Simulation summary

Calculations on AgAl₃As₂Se₂ (P4̄m2) with PBEsol, with HSE06's band energies yield a weighted hole mobility μ_w,h of 45 cm²/(V s) and a μ_p in the basal plane of a uniaxial (tetragonal, trigonal or hexagonal) crystal of 63 cm²/(V s).
With PBEsol, with HSE06's band energies, we obtain for YAlCO (P63mc) a weighted hole mobility μ_w,h of 76 cm²/(V s) and a μ_p in the basal plane of a uniaxial (tetragonal, trigonal or hexagonal) crystal of 55 cm²/(V s).